Q: What does PBE0-D3(BJ) give for the gas-phase reaction MoF4Cl → MoF3Cl + F?
A: The Mo-L bond length in the reactant (L = leaving ligand, bound through F) is 1.867 Å, the summed Wiberg-Mayer bond order to the departing ligand is 0.75, the relaxed force constant of the bond that breaks is 422 N/m, the net Bader charge on the leaving group in the reactant is -0.62 e and the electronic bond dissociation energy without fragment relaxation is 440 kJ mol⁻¹.

Q: What does PBE0-D3(BJ) give for the gas-phase reaction MoF3 → MoF2 + F?
A: The Mo-L bond length in the reactant (L = leaving ligand, bound through F) is 1.852 Å, the summed Wiberg-Mayer bond order to the departing ligand is 0.80, the relaxed force constant of the bond that breaks is 433 N/m, the net Bader charge on the leaving group in the reactant is -0.65 e and the electronic bond dissociation energy without fragment relaxation is 527 kJ mol⁻¹.

Q: What does PBE0-D3(BJ) give for the gas-phase reaction MoF6 → MoF5 + F?
A: The Mo-L bond length in the reactant (L = leaving ligand, bound through F) is 1.817 Å, the summed Wiberg-Mayer bond order to the departing ligand is 0.83, the relaxed force constant of the bond that breaks is 484 N/m, the net Bader charge on the leaving group in the reactant is -0.55 e and the electronic bond dissociation energy without fragment relaxation is 452 kJ mol⁻¹.